formula	case	theory	remark	Bader charge of H [e]
an O vacancy holding one H in amorphous InGaZnO4	charge 0, with H bonded to Ga at 1.57 Å, and 2.46 Å from the nearest O	r2SCAN	a learned potential made the glass	-0.44
hydrogen interstitial defect in a-In-Sn-O, In/Sn = 9/1	In–H–In bridge in charge state 0, bonds of 2.15 and 2.19 Å, min. H···O separation 2.26 Å	r2SCAN	a learned potential made the glass	-0.08
H-occupied O vacancy in amorphous In-Ga oxide with In:Ga = 1:5	In–H–In bridge in charge state 0, bonds of 1.80 and 2.33 Å, min. H···O separation 2.49 Å	r2SCAN	a learned potential made the glass	-0.39
O vacancy occupied by a single H atom in amorphous In-Ga-Zn-O (In:Ga:Zn = 2:3:1)	H attached to Ga at a distance of 1.53 Å, q = 0, no O closer to H than the one at 2.33 Å	r2SCAN	a learned potential made the glass	-0.39
H-occupied O vacancy in amorphous In-Zn oxide with In:Zn = 1:2	Zn–H–Zn bridge in charge state 0, bonds of 1.75 and 1.77 Å, min. H···O separation 2.44 Å	r2SCAN	a learned potential made the glass	-0.45
H-occupied O vacancy in amorphous In-Ga oxide with In:Ga = 1:2	In–H–In bridge in charge state 0, bonds of 1.79 and 2.27 Å, min. H···O separation 2.29 Å	r2SCAN	a learned potential made the glass	-0.40
an O vacancy holding one H in amorphous Ga-Zn oxide (Ga:Zn = 2:1)	charge 0, with H bonded to Ga at 1.72 Å, Ga at 1.74 Å, and 2.69 Å from the nearest O	r2SCAN	a learned potential made the glass	-0.46